First-principles data

Task: estimate the scalar-relativistic ωB97M-V result for an isolated neutral Mo–Pt atom pair (pair energy minus the sum of the isolated-atom energies, lowest state found) (remark: not checked against measurements).
Answer: interaction energy at a separation of 0.35 Å 10921.1 eV, interaction energy at a separation of 0.4 Å 7499.3 eV, interaction energy at a separation of 0.45 Å 5223.6 eV, interaction energy at a separation of 0.5 Å 3702.4 eV, interaction energy at a separation of 0.6 Å 2005.3 eV and interaction energy at a separation of 0.7 Å 1159.3 eV

Q: What does HSE06 on r2SCAN+rVV10 geometries give for the 180° domain wall parallel to (11-20) in Zn0.917Be0.083O (wurtzite, P6_3mc) (armchair inversion domain wall, one random 240-site supercell) (remark: not checked against measurements)?
A: The domain wall formation energy per unit area is 171 mJ/m² and the mean barrier for uniform one-step translation of the domain wall without kinks or nuclei is 134 mJ/m².

Q: What does RPBE on r2SCAN geometries give for vacancy-mediated migration of Ru in tantalum nitride in P-6m2 (substitutional on the N site, paired with V_N) (remark: not checked against measurements; may not be converged with the cell's size)?
A: The vacancy–solute binding energy, positive for attraction is 2.23 eV.

Task: estimate the LAK + Boltzmann transport with a constant mean free path result for cubic rhenium trioxide (after r2SCAN structural relaxation) (remark: the same calculation in r2SCAN missed its lab check).
Answer: apparent charge-carrier density from the modulus of the mean Hall constant at 295 K 2.54 ×10²² cm⁻³ and μH(295 K) per nm of mean free path 1.91 cm²/(V s)

Task: estimate the PBE0-D3(BJ)/SMD//B3LYP-D4 with 12 explicit outer waters result for the aqueous half-reaction [NiF3(H2O)3] + e⁻ ⇌ [NiF3(H2O)3]⁻ (remark: the method's mean absolute error on like measurements is 0.19 V).
Answer: E⁰ vs. standard hydrogen electrode 2.62 V

Task: estimate the r2SCAN result for a-InGaZnO4 with interstitial H (q = -1, O–H group with O–Ga = 1.92, 2.06 Å and H···O = 2.07 Å to the next O) (remark: a learned potential made the glass; this method's wavenumbers just missed their lab check).
Answer: harmonic ν(O-H) 3469 cm⁻¹, oxygen–hydrogen bond length 0.979 Å and Bader atomic charge of H 0.60 e

Q: What does r2SCAN+rVV10 give for monoclinic (P21/c) Hf0.5Zr0.5O2 with Sc on 6.25% of the cation sites, compensating vacancies on 1.56% of the O sites and uncompensated vacancies on 3.12% of the O sites (stress-free, one quasi-random Hf15Zr15Sc2O61 cell) (remark: not checked against measurements)?
A: The theoretical E_gap (counting any defect levels) is 1.38 eV.

Q: What does r2SCAN-D4//ωB97X-D3(BJ) give for the gas-phase dissociative electron attachment e⁻ + SiCl2(OMe) → SiCl2⁻ + OCH3 (remark: not checked against measurements)?
A: The thermochemical threshold at 0 K is 1.77 eV.

Task: estimate the r2SCAN result for interstitial C next to interstitial N in diamond cubic Si in Fd-3m (charge 0, Cs symmetry, local vibrational mode: the highest of 6, shared by the defect's N and C).
Answer: fractional contribution of the defect's carbon atom to the kinetic energy of the mode 0.66, fractional contribution of the defect's nitrogen atom to the kinetic energy of the mode 0.23, kinetic energy fraction of the mode localized on a Si neighbor at 1.79 Å from the defect C 0.06, kinetic energy fraction of the mode localized on a Si neighbor at 1.72 Å from the defect N 0.02 and displacement angle θ relative to ⟨111⟩ (defect C) 15 deg

Task: estimate the r2SCAN result for the fcc Cu(111) / C40 TaSi2(0001) junction (listed from the bottom up, matched at 13:4 surface cells, strained by up to 2.4%, each crystal's close-packed rows turned from the last one's by 14°) (remark: this method missed its lab check; an idealized interface).
Answer: Wad (TaSi2 on Cu) 2.81 J/m²

Q: What does PBEsol (partly with r2SCAN force constants) + T-matrix and Boltzmann transport give for interstitial Ni (Ni_i) in cubic boron phosphide (1e20 neutral defects per cm³ at 300 K, in the relaxation time approximation) (remark: the same calculation in r2SCAN missed its lab check)?
A: The frequency below which phonons contribute 50% of κL is 6.2 THz and the phonon mean free path Λ corresponding to a normalized cumulative thermal conductivity of 50% is 140 nm.

Task: estimate the RPBE//r2SCAN+rVV10 result for the reaction AsH3(g) → AsH2* + H* (dissociative adsorption) at the two atoms of one dimer (bare Ge and bare Ge) on clean Ge(001)-(2×1) under −3.0% biaxial strain (surface cell area 2.41 nm²) (remark: not checked against measurements).
Answer: adsorption energy before reaction, E(adsorbed) − E(separated) -0.17 eV and overall reaction energy, from the separated reactants to the product -0.93 eV

Q: What does RPBE//rev-vdW-DF2 give for NH3* → NH2* + H* on Ir(111) already carrying 7.8 × 10¹⁴ NH/cm² (1.03 nm² surface supercell) (remark: the reactant is unbound in this method, so this means little)?
A: The activation barrier relative to the adsorbed reactant is 1.25 eV.

Q: What does transition-state theory on optB88-vdW//r2SCAN+rVV10 (no better than guessing on published processes) give for the initial uptake of bis(ethylbenzene)molybdenum after the inhibitor aniline (100 Pa; a full layer wherever it stays) on uncovered TiN(100) compared with amorphous Al2O3 having an OH density of 7.2 nm⁻² (precursor pressure of 10 Pa) (remark: r2SCAN+rVV10 missed its lab check on sticking probabilities; first steps on ideal surfaces, not a film's selectivity; one patch of a glass that a learned potential made; the limits are for a further step that takes 1 s or no time; the slab has a lower form; this approach missed its lab check on selectivity; uptake on TiN(100) may be too low)?
A: The lower limit of log10 of the uptake rate on TiN(100) over that on Al2O3 at 150 °C is -46.7 and the upper limit of the base-10 logarithm of the uptake rate on TiN(100) relative to Al2O3 at 150 °C is -39.6.

Q: What does PBE0-D3(BJ) give for gaseous IrF (remark: spin-orbit coupling is treated only roughly)?
A: The distance from the central Ir to the ligand F atom is 1.833 Å, the IAO charge on the central Ir is 0.47 e and the QTAIM charge on the central Ir is 0.55 e.

Q: What does ωB97X-D3(BJ) give for the gas-phase ligand-exchange reaction SiBr4 + Al(CH3)2Cl → SiBr3Cl + Al(CH3)2Br?
A: The singlet TS entropy relative to isolated reactants (T = 298 K, p = 1 bar) is -181.2 J/(mol K) and the ZPE contribution to ΔH‡ relative to the separated reactants on the singlet surface is 3.5 kJ mol⁻¹.

Q: What does PBEsol ΔSCF on r2SCAN+rVV10 geometries give for a Cl atom (in Cl3Mo; bonded to Mo, and to Ru of the surface; Cl-Mo 2.48 Å, Cl-surface Ru 2.52 Å) of the adsorbed product of the step MoCl4* → MoCl3* + Cl* (earlier: MoCl5 dissociates at its bond to Cl) on bare Ru(0001) (coverage 0.99 per nm²) (remark: its lab check passed, but had no case like this; the product may have lower forms)?
A: The BE(Cl 2p3/2) relative to the Fermi edge with single-line experimental calibration is 198.47 eV.

Task: estimate the r2SCAN+rVV10 result for the removal of one surface atom as In(g) on initially bare InP(110), after adsorbing 8.2 HF per nm² (1.47 nm² cell) (remark: not checked against measurements; a rebuilt layer, which a real surface needn't reach; an upper bound).
Answer: E_rem, lowest value among the sites found, any ligands sourced from the surface 4.93 eV

Task: estimate the r2SCAN+rVV10 result for antipolar HfO2 (orthorhombic, Pbca, No. 61) with site occupancies of 6.25% Sc (cation) and 3.12% F (anion) (unstressed, disorder represented by a single Hf30Sc2O62F2 quasirandom cell).
Answer: effective coordination number of Sc 7.0, mean Sc bond length 2.150 Å, effective coordination number of Hf 6.8, mean Hf bond length 2.132 Å, effective coordination number of O 3.5 and mean O bond length 2.130 Å

Task: estimate the harmonic transition-state theory on rev-vdW-DF2 result for H transfer from adsorbed CHC to the Ni/Si-terminated NiSi(010) surface (unit cell with b < a < c) to give C2* and H* (remark: this method missed its lab check on barriers; the surface itself rearranges).
Answer: log₁₀ of the forward rate constant kf (s⁻¹) at 200 °C 3.6, log₁₀ of the forward rate constant kf (s⁻¹) at 300 °C 5.3, log₁₀ of the forward rate constant kf (s⁻¹) at 400 °C 6.6 and log10(k_rev/s⁻¹) at 300 °C, per site at unit coverages 7.4

Task: estimate the HSE06 (partly with r2SCAN force constants) + T-matrix and Boltzmann transport result for interstitial O (O_i) in boron nitride in F-43m ([defect] = 1×10²⁰ cm⁻³, q = -2, ignoring scattering from mobile carriers) (remark: the same calculation in r2SCAN missed its lab check on dopants that give free carriers; the defect's scattering is probably a little low).
Answer: lattice thermal conductivity at 300 K with defect scattering from force-constant changes only (defect mass neglected) 340 W/(m·K)

Task: estimate the harmonic transition-state theory on optB88-vdW//rev-vdW-DF2 result for SiCl4(a) → SiCl3(a) + Cl(a) on the Mo(110) facet (remark: the same calculation in rev-vdW-DF2 missed its lab check on barriers; the saddle is mainly another motion than the bond's breaking; further bonds break past the saddle).
Answer: log₁₀ of the forward rate constant kf (s⁻¹) at 200 °C 11.7, log₁₀ of the forward rate constant kf (s⁻¹) at 300 °C 11.9, log₁₀ of the forward rate constant kf (s⁻¹) at 400 °C 12.0, log10(k_rev/s⁻¹) at 300 °C, per site at unit coverages -11.9 and log10 of the reactive sticking coefficient at 300 °C 0.0

Q: What does LAK ΔSCF on r2SCAN geometries give for a Ga atom (with a share of the trapped electrons; neighbours O at 1.84, 1.85 and 1.98 Å; nearest metal Ga at 2.51 Å; 1.45 Å from the defect) at an O vacancy (charge 0; the missing O was bonded to 2 Ga and 2 Zn; nearest metals Ga at 1.4 Å, Ga at 1.6 Å, Zn at 2.3 Å, Zn at 2.8 Å and Zn at 2.9 Å) in amorphous Ga-Zn-O with Ga:Zn = 1:1 (remark: not checked against measurements; a learned potential made the glass)?
A: The Ga 2p core-level binding energy shift relative to the Ga average in the defect-free film is -0.13 eV.

Q: What does r2SCAN+rVV10 with PBEsol's Born charges and ε∞ give for perovskite NdLuO3?
A: The static εr (at 0 K) is 24.5.

Q: What does LDA give for Zn/O co-doped GaN (2.08% Zn on metal sites, 2.08% O on anion sites) constrained to the flat-layered hexagonal geometry (unstressed, disorder represented by a single Ga47ZnN47O quasirandom cell) (remark: not checked against measurements)?
A: The ΔE relative to wurtzite is 473.8 meV per formula unit.

Q: What does ωB97M-V//ωB97X-D3(BJ) give for gaseous SbFBr (name: bromofluoroantimony) (remark: not checked against measurements; a ground state's spin is unsure)?
A: The adiabatic electron affinity is 1.72 eV and the E(neutral) − E(anion) at the anion's equilibrium geometry is 1.83 eV.

Q: What does r2SCAN+rVV10 give for a C atom (bonded to 3 H and In, and to Al of the surface) of intact adsorbed InMe3 on a-Al2O3 (7.2 F/nm²) (adsorbate coverage of 0.90 per nm²) (remark: one small patch, and a learned potential made the glass; the surface is metastable, as it has a lower form; at best metastable, as a reacted form is lower; a bond of the surface opens)?
A: The minimum C–H bond length is 1.09 Å, the longest C-H bond distance is 1.10 Å, the C-In bond distance is 2.52 Å, the distance from adsorbate C to the bonded surface Al atom is 2.03 Å and the perpendicular height above the outermost heavy atom of the adsorbate-free substrate is 0.6 Å.

Q: What does r2SCAN molecular dynamics give for the recoil ejection of TiO from the surface of initially bare TiN(100), then modified (N replaced by 2 O: 2.8 per nm²) (kick along the outward normal to the group TiO as a whole, which has 3 Ti-N and 2 Ti-O bonds to the surface and whose Ti lies 1.64 Å below the highest atom, 0.71 nm² cell at 0 K, one trajectory after a recoil of 6.981 eV)?
A: The net rise of the TiO over the first 152.31 fs is 3.51 Å.

Task: estimate the r2SCAN-D4//ωB97X-D3(BJ) result for gas-phase dissociative electron capture by [TaCl5(thf)] producing Cl⁻ and neutral [TaCl4(thf)] (thf: tetrahydrofuran) (remark: not checked against measurements).
Answer: thermochemical threshold at 0 K 0.31 eV

Q: What does RPBE on rescaled r2SCAN geometries give for a self-supporting film (orientation (100), thickness 1.02 nm) of scandium trialuminide in Pm-3m (5-layer slab, Al-terminated on both sides) (remark: not checked against measurements)?
A: The energy ΔE above the bulk crystal at T = 0 K with Al metal as the reservoir for atoms in excess of stoichiometry is 0.243 eV atom⁻¹ and the surface energy per nominal area at 0 K (excess atoms referenced to Al metal) is 1.14 J/m².

Task: estimate the detailed balance with unit sticking on optB88-vdW//rev-vdW-DF2 result for CH3NCH2(ads) on CoSi(100) with Co/Si termination (remark: the same calculation in rev-vdW-DF2 missed its lab check on binding energies).
Answer: base-10 logarithm of the desorption rate constant in s⁻¹ at 200 °C -0.6, base-10 logarithm of the desorption rate constant in s⁻¹ at 300 °C 2.7 and base-10 logarithm of the desorption rate constant in s⁻¹ at 400 °C 4.9

Q: What does a collision-limit estimate on r2SCAN-D4//PBE0-D3(BJ) give for the gas-phase reaction SnBr2 → SnBr + Br (remark: not checked against measurements; spin-orbit coupling is treated only roughly)?
A: The maximum possible log10 k∞ at 200 °C, k∞ in s⁻¹ is -20.5, the maximum possible log10 k∞ at 300 °C, k∞ in s⁻¹ is -14.2 and the maximum possible log10 k∞ at 400 °C, k∞ in s⁻¹ is -9.8.